First-principles data

formula	symmetry	system	theory	remark	result
AgGa3AsPSe2	Pmm2, orthorhombic	1/1 SL	PBEsol+D3(BJ)	doubtful: it includes the strain energy of another functional's geometry	E_f -0.29 eV atom⁻¹
MgAlGaSe4	P222	1 + 1 superlattice	HSEsol	-	calculated bandgap 2.32 eV
CaLaCuSe3	P21/m, monoclinic	-	SG4	-	calculated bandgap 0.53 eV
Mn2FeIr2CoAl2	P-4m2	-	r²SCAN	-	cell volume per atom 13.2 Å³/atom